Crystal & Space group & System & Theory & Remark & Surface energy γ [J/m2] \\
\hline
Hf2Mo2C3 & C2/m & (001) surface, 5.2 Å film & HSE06 & doubtful: it includes the strain energy of another functional's geometry & 2.48 \\
Hg2Zn3S5 & Imm2 & (100) surface, 5.9 Å film & r²SCAN+rVV10 & doubtful: it includes the strain energy of another functional's geometry & 0.55 \\
galena (PbS) & Fm$\bar{3}$m, cubic & (110) face, thickness t = 8.3 Å & PBEsol & - & 0.36 \\
C$_2$Ga$_2$Nb$_3$V & P3m1, trigonal & (11$\bar{2}$0) face, thickness t = 6.1 Å & r²SCAN+D3(BJ) & doubtful: it includes the strain energy of another functional's geometry & 2.88 \\
Ga$_2$Ir$_2$La & P4/nmm, tetragonal & (100) face, thickness t = 6.4 Å & BLYP & doubtful: it includes the strain energy of another functional's geometry & 1.05 \\
InBN2 & I-42d & (110) surface, 6.3 Å film & PBEsol & - & 1.33 \\
Nb$_7$Ru & I4/mmm, tetragonal & (100) face, thickness t = 4.6 Å & PET-OMat-S (machine-learned potential) & - & 2.18 \\
CdPb$_2$SSe$_2$ & Imm2, orthorhombic & (100) face, thickness t = 10.3 Å & r2SCAN & - & 0.57 \\
PPd$_6$Sb$_2$ & P$\bar{6}$2m, hexagonal & (10$\bar{1}$0) face, thickness t = 18.0 Å & HSEsol & doubtful: it includes the strain energy of another functional's geometry & 0.82 \\
Cd$_3$HgSeTe$_3$ & Cm, monoclinic & (010) face, thickness t = 6.8 Å & PBEsol & - & 0.26 \\
Ga$_2$Ni$_2$Sr & P4/nmm, tetragonal & (100) face, thickness t = 4.2 Å & r2SCAN & - & 0.94 \\
Ti4CuGaN2 & P-6m2 & (11-20) surface, 4.4 Å film & r2SCAN & - & 2.22 \\
GdPtSi & I4$_1$md, tetragonal & (110) face, thickness t = 11.6 Å & HSE06 & doubtful: it includes the strain energy of another functional's geometry & 1.35 \\
K$_2$O$_5$S$_2$ & P2$_1$/m, monoclinic & (010) face, thickness t = 9.2 Å & r²SCAN+rVV10 & - & 0.39 \\
H$_2$HfTe & R3m, rhombohedral & (11$\bar{2}$0) face, thickness t = 7.1 Å & LDA & doubtful: it includes the strain energy of another functional's geometry & 0.93 \\
NbSiTi & P$\bar{6}$2m, hexagonal & (10$\bar{1}$0) face, thickness t = 17.6 Å & r²SCAN+D3(BJ) & - & 3.02 \\